Computed values

- an isolated pair of neutral Li and Si atoms, lowest electronic state found, relative to the separate atoms: scalar-relativistic CCSD(T) (remark: not checked against measurements) interaction energy (0.05 Å apart) 8691.9 eV, interaction energy (0.07 Å apart) 5573.8 eV, interaction energy (0.1 Å apart) 3339.7 eV, interaction energy (0.125 Å apart) 2353.5 eV, interaction energy (0.15 Å apart) 1735.8 eV, interaction energy (0.2 Å apart) 1044.5 eV
- a-InGaZnO (In:Ga:Zn = 5:1:6), O atom (neighbours Ga at 1.86 Å (which has 4 O), Zn at 1.99 Å (4 O), Zn at 2.05 Å (4 O), Zn at 2.14 Å (4 O)), defect-free quenched configuration #3, spectral broadening 1 eV, measured ZnO peak used as the energy calibration standard: r2SCAN with half a core hole (remark: such values missed their lab check; a learned potential made the glass) onset of the O K-edge absorption (where the cross-section reaches 0.25 Mb) 532.51 eV, centroid of the O K-edge absorption (over 528 to 548 eV) 538.64 eV, peak energy of the O K-edge absorption (the only peak) 535.5 eV